Computed values

wurtzite ZnO with S on 4.17% of the anion sites, stress-free, Zn48O46S2 cell
functional: HSE06 on r2SCAN+rVV10 geometries
remark: this method missed its lab check
calculated band gap (counting any defect levels): 2.48 eV

zinc blende Zn0.67Mg0.33O doped with In on 4.17% of cation sites, charge-compensated by cation vacancies on 2.08% of cation sites, stress-free, one quasi-random Zn29Mg16In2O48 cell
functional: r2SCAN+rVV10
remark: the same calculation in HSE06 missed its lab check
calculated band gap (counting any defect levels): 1.51 eV

Mg/W co-substituted wurtzite GaN with cation-site fractions of 25% Mg and 8.33% W, stress-free, one quasi-random Ga32Mg12W4N48 cell, uniform polarization reversal through the layered hexagonal structure
functional: HSE06 on r2SCAN+rVV10 geometries
calculated band gap (at the transition state): 0.93 eV

wurtzite AlN with Mg on 12.5% of the cation sites and Zr on 12.5% of the cation sites, with the dopants filling adjacent basal planes in turn, stress-free, Al36Mg6Zr6N48 cell, uniform polarization reversal through the layered hexagonal structure
functional: HSE06 on r2SCAN+rVV10 geometries
calculated band gap (at the transition state): 3.74 eV